Calculated properties

Crystal & Space group & System & Theory & Remark & Result \\
\hline
hexagonal La2O3 & P-3m1 & interstitial H, with the pure elements as reservoirs & r2SCAN with HSE06 band edges & a lower state may be missing; not checked against measurements & formation energy with Fermi level in mid gap 0.17 eV; most stable charge with Fermi level in mid gap 1 e \\
hydroxylated α-Al$_{2}$O$_{3}$(0001) (15.3 nm⁻² bridging OH) with 4.4 nm⁻² adsorbed HF & - & removal of one surface atom as AlF3(g), 1.37 nm² slab cell & rev-vdW-DF2//r2SCAN+rVV10 & not checked against measurements; a rebuilt layer, which a real surface needn't reach; an upper bound & removal energy (at the easiest site found, with any ligands taken from the surface) 4.04 eV \\
amorphous 2:3:1 indium-gallium-zinc oxide & - & In atom (bonded to 6 O; 3.78 Å from the defect) at interstitial H (charge -1; as H on metal; nearest metals In at 1.8 Å, Ga at 1.8 Å, Zn at 2.8 Å, Ga at 3.0 Å and In at 3.1 Å) & DFT-r2SCAN & not checked against measurements; a learned potential made the glass; usually not the lowest form at this charge; without the cell's charged background, about 0.2 eV higher per unit of positive charge; with the core hole its sign may differ & initial-state In 1s binding-energy shift (relative to its element's mean in the defect-free film) -0.66 eV; initial-state In 1s binding-energy shift (relative to the same atom without the defect) -0.15 eV \\
monoclinic diarsenic triselenide & - & $\mathrm{N_{i}}$ center, best-case growth conditions for incorporation, μ_N = -1.03 eV with the elemental standard state as zero & r2SCAN+rVV10 with HSE06 band edges + a hydrogenic model with r2SCAN's band mass & a lower state may be missing; not checked against measurements & formation energy with Fermi level at valence band top (charge 0) 3.79 eV \\
amorphous InGaZnO$_{4}$ quenched at 270 K/ps & - & O atom (neighbours Ga at 1.82 Å (which has 3 O), Ga at 1.95 Å (5 O), In at 2.12 Å (5 O); 2.63 Å from the defect) at an O vacancy holding two H (charge 0; as two H on metals; the missing O was bonded to 2 Ga and 1 Zn; nearest metals Zn at 1.8 Å, Ga at 2.0 Å, Ga at 2.2 Å, In at 3.6 Å and Zn at 3.7 Å) & HSE06 on r2SCAN geometries & such values missed their lab check; a learned potential made the glass; includes a lasting rearrangement of the glass & quadrupole coupling C_Q of ¹⁷O 4.09 MHz; field-gradient asymmetry η 0.62 \\
AlN(0001), with NH2 on three in four of the top Al atoms and NH3 on the rest & - & C atom (bonded to 3 H and Al; one of 2 alike) of intact adsorbed AlMe2Cl, coverage 1.00 per nm² & r2SCAN ΔSCF on r2SCAN+rVV10 geometries & its lab check passed, but had no case like this; the slab has an unscreened polarization field; the slab's own field lowers the top's lines by roughly 0.55 eV against the substrate's & core-level C 1s binding energy (from the vacuum level of the adsorbate-free surface, calibrated to one measured line) 287.07 eV \\
reaction C$_{2}$F$_{5}$CH$_{2}$OH(g) + e⁻ → CF$_{3}$CF$_{2}$CH$_{2}$O⁺(g, rearranged) + H⁻(g) + e⁻ & - & parent molecule: 2,2,3,3,3-pentafluoro-1-propanol & ωB97M-V//ωB97X-D3(BJ) & not checked against measurements & thermochemical threshold energy at 0 K 11.47 eV \\
homogeneous gas-phase protolytic reaction between TiCl$_{4}$ and CH$_{3}$OH producing Ti(CH$_{3}$O)Cl$_{3}$ and HCl & - & - & r2SCAN-D4//ωB97X-D3(BJ) & the same calculation in ωB97M-V missed its lab check on activation energies & activation enthalpy at 298 K (from separated reactants, singlet path) 7.6 kJ/mol \\
solid Ga(C5H10NOS)3 (C5H10NOS has SMILES CCN(CC)C(=O)[S-]) & - & hypothetical molecular crystal isostructural with its indium counterpart, space group P$\bar{1}$, 2 formula units per primitive cell & PBE0-D4//rev-vdW-DF2 & the same calculation in rev-vdW-DF2 missed its lab check on differences between like compounds & static sublimation energy (no vibrations) 158.0 kJ/mol; sublimation enthalpy at 298 K (estimated as the static energy minus 2RT) 153.0 kJ/mol; D4 dispersion part of the static sublimation energy 169.4 kJ/mol \\
bare Mo(110) & - & etch step HF(g) → F (on 3 Mo) + H (on 3 Mo) (HF breaking its H-F bond), 1.12 nm² cell & r2SCAN+rVV10 & - & zero-point correction to the activation barrier (from the adsorbed state) -0.13 eV; zero-point correction to the transition-state energy (relative to the separated reactants) -0.11 eV; zero-point correction to the adsorption energy before reaction 0.02 eV; zero-point correction to the reaction energy (from the separated reactants to the product) -0.03 eV \\
gas-phase dissociation ZnCl2(NCMe)⁺ → ZnCl(NCMe) + Cl⁺ & - & NCMe: acetonitrile & ωB97M-V//ωB97X-D3(BJ) & not checked against measurements & dissociation energy at 0 K 8.01 eV \\
α-quartz SiO2(0001) with 9.7 geminal silanols per nm² & - & etch step (*O)2SiF2 + CH2F2(g) → (*O)SiF3 + *OCH2F (CH2F2 breaking the Si-O back bond), 1.44 nm² cell & RPBE//r2SCAN+rVV10 & r2SCAN+rVV10 missed its lab check on barriers; a lower path may exist & activation barrier (from the adsorbed state) 3.77 eV; transition-state energy (relative to the separated reactants) 3.76 eV; reverse barrier 1.08 eV \\
the gas-phase reaction Ru(mmp)3 → Ru(mmp)2 + mmp & - & mmp: 1-methoxy-2-methyl-2-propoxo & a collision-limit estimate on PBE0-D3(BJ) & not checked against measurements & log10 of an upper bound on the high-pressure rate constant in s⁻¹ (200 °C) -7.6; log10 of an upper bound on the high-pressure rate constant in s⁻¹ (300 °C) -2.5; log10 of an upper bound on the high-pressure rate constant in s⁻¹ (400 °C) 1.1 \\
amorphous 2:1:1 indium-gallium-zinc oxide & - & O atom (neighbours In at 2.15 Å (which has 5 O), In at 2.18 Å (5 O), In at 2.21 Å (6 O), In at 2.22 Å (5 O); 2.6 Å from the defect) at an O vacancy (charge +1; the missing O was bonded to 3 In and 1 Zn; nearest metals In at 2.0 Å, Zn at 2.1 Å, In at 2.3 Å, In at 2.3 Å and In at 3.7 Å) & LAK on r2SCAN geometries & not checked against measurements; a learned potential made the glass; it may ionize in a larger cell; this form is never the stable one in HSE06 & isotropic ¹⁷O hyperfine coupling -79.0 MHz; principal ¹⁷O hyperfine value (smallest in size) -73.0 MHz; principal ¹⁷O hyperfine value (middle in size) -73.0 MHz; principal ¹⁷O hyperfine value (largest in size) -90.0 MHz \\
m-ZrO$_{2}$($\bar{1}$11) hydroxylated with 4.5 bridging OH nm⁻² & - & reaction O-H* + HfCl4 → O-HfCl3* + HCl at a full inhibitor layer of bis(dimethylamino)dimethylsilane (bound by SiMe2(NMe2)2 + H* → SiC4H12N* + C2H7N; 2.3 per nm²), in-plane cell area 1.33 nm² & rev-vdW-DF2//r2SCAN+rVV10 & not checked against measurements; other bonds change too; the reference layer relaxed to a lower form & reaction energy (from the separated reactants to the separated products) 2.17 eV \\
reactant complex of the gas-phase reaction Si(OCH3)3(CH2CH2CH3) + cyclo[NHSiH2NHSiH2] → Si(OCH3)2(CH2CH2CH3)(cyclo[NSiH2NHSiH2]) + CH3OH & - & singlet; second reactant: a molecular model of a silazane ring of two Si; surface modeled: silicon nitride & ωB97M-V//ωB97X-D3(BJ) & not checked against measurements; a structure keeps a stray imaginary mode & enthalpy at 298 K relative to the separated reactants -30.5 kJ/mol \\